HfSiC₂ (space group P3m1, trigonal) by DFT-PBE -> elastic stiffness c13 120.8 GPa, elastic stiffness c33 238.1 GPa, elastic stiffness c44 46.56 GPa, νH 0.325, longitudinal wave speed cL in a polycrystal 5.864 km s⁻¹, transverse acoustic velocity vT in polycrystalline form 2.988 km s⁻¹
ZnSiN₂ (space group R3m, rhombohedral), biaxially strained by +0.75% in the (0001) plane by PBE+D3(BJ) -> elastic stiffness c13 85.94 GPa, elastic stiffness c33 352.4 GPa, elastic stiffness c44 74.38 GPa, ΔE vs. the undeformed cell 1.391 meV/atom, half-trace of the in-plane stress tensor (compression negative) 2.877 GPa, νH 0.276